Computed values

* tetragonal CsBrO4 (#141): r²SCAN volumetric mass density 3.79 g/cm3, formation energy ΔE_cp relative to the most competing phases 256 meV per atom, cohesive energy (E_coh) 2.67 eV per atom
* SrZnSbF (P4/nmm): r²SCAN volumetric mass density 5.58 g/cm3, formation energy ΔE_cp relative to the most competing phases -9 meV per atom, cohesive energy (E_coh) 3.65 eV per atom
* hexagonal LuRh3Ge2 (lutetium rhodium germanide) (#191): r²SCAN volumetric mass density 10.54 g/cm3, formation energy ΔE_cp relative to the most competing phases 72 meV per atom, cohesive energy (E_coh) 5.53 eV per atom, density of states at the Fermi energy 0.24 per eV per atom
* hexagonal NiPtO2 (nickel platinum oxide) (#194): r²SCAN volumetric mass density 11.15 g/cm3, cohesive energy (E_coh) 4.93 eV per atom, density of states at the Fermi energy 0.427 per eV per atom